Calculations on HfCl4 adsorbed on bare rutile SnO2(110) (coverage 0.78 per nm², reacted: split into HfCl3 (on O and Sn) and Cl (on Sn), 1 Hf-Cl bond opened) with ωB97M-V//r2SCAN+rVV10 (remark: not checked against measurements; depends on the slab's thickness; other products may be lower) yield an energy change on reactive adsorption of the gas-phase molecule (negative if exothermic) of -4.53 eV.